First-principles data

Compound & System & Functional & Remark & (+2/+1) charge transition level above the VBM of Si0.5Ge0.5 [eV] & (+1/0) charge transition level above the VBM of Si0.5Ge0.5 [eV] \\
\hline
a regular Si-Si bond with added H and OH near the interface of SiO2 on Si0.5Ge0.5(001) strained to Si & 1.6 Å into the Si0.5Ge0.5 from interface 1 & HISS & one site in one model; one charge is only metastable; a lower structure may be missing; its rebonding leaves an atom further out short of a bond; its depth differs with its charge; the same calculation in HSE06 missed its lab check & -0.40 & -0.47 \\